Rb3Bi2ScSe6 (C2/m) by r2SCAN+rVV10 -> effective mass of electrons along the crystallographic a axis 0.33 m_e, me* along b 0.36 m_e, me* (⊥ ab) 7.5 m_e
tetragonal Mn3FeN4 (I-42m, #121) by DFT-r2SCAN -> mean ε2 over 800–2500 nm (interband only, no Drude term) 28
tetragonal Ti4Ru5Al (P4/mmm, #123) by DFT-r2SCAN -> interband part of Im ε(ω) at a photon energy of 3 eV 28, interband part of Im ε(ω) at a photon energy of 5 eV 13
CuAsO3 (Pmma) by r2SCAN+rVV10 -> d ln μ/d ln V of the magnetic moment μ -0.16, bulk modulus under hydrostatic loading 53.2 GPa
orthorhombic Cs2LiGaBi2 (Ibam, #72) by DFT-HSE06 -> calculated bandgap energy 0.79 eV
trigonal Y2Pt4InAl (P-3m1, #164) by DFT-r2SCAN -> EFG Vzz (Al) 3.11 ×10²¹ V/m², electric field gradient asymmetry η at the aluminum nucleus 0.00, Al quadrupolar coupling constant CQ (absolute value) 11.0 MHz, highest pure quadrupole resonance frequency of aluminum 3.31 MHz
tetragonal SrCo2Sb2 (I4/mmm, #139) by DFT-r2SCAN -> mean Bader charge on strontium atoms 1.40 e, mean Bader charge on cobalt atoms -0.19 e, mean Bader charge on antimony atoms -0.51 e
monoclinic Li4AlAsO6 (C2, #5) by r2SCAN + spin-orbit coupling -> spin-orbit-induced spin splitting in the valence band 0.00 meV, magnitude of the conduction-band spin splitting 0.00 meV